Calculated properties

Within rev-vdW-DF2, B1 HfN is found to have a density of states within about 0.2 eV of the Fermi energy of 0.294 states/eV per atom, an average v_F of 11.26 10⁵ m/s, a G_H of 159.7 GPa, a Hill Young's modulus E_H of 402.6 GPa, an elastic stiffness c11 of 626.9 GPa and an elastic stiffness c12 of 107.2 GPa. In experiments on it, the shear modulus is 202 GPa (cubic), the Young's modulus is 530 GPa (fcc), the C11 is 679 GPa (rock salt) and the C12 is 119 GPa (rock salt).

Pd5AuSn3 [P63/mcm] (at 2.5 GPa) was studied in HSE06, where its cell volume per atom equals 16.8 Å3/atom.

Within PBEsol, Zn4BeMgS6 [Cm] (uniaxially strained by +1% along [100]) is found to have a direction-averaged hole mass m_h (harmonic mean) of 0.572 m0, an energy difference ΔE with respect to the unstrained lattice of 0.469 meV atom⁻¹ and an axial stress under uniaxial loading (tensile positive) of 0.886 GPa.

Within CAM-B3LYP, Fr2TeCl6 [Fm-3m] is found to have a calculated E_g of 6.19 eV.